| formula | symmetry | method | remark | result |
|---|---|---|---|---|
| triclinic CuSiF6 (copper silicofluoride) | P-1 | r2SCAN+U | the magnetic order is undecided | magnetization M 0.12 μB per atom |
| orthorhombic Ba1 Cd1 Sb2 Zn1 | Pnma | HSE06+D3 | - | formation energy from the elements -0.65 eV atom⁻¹ |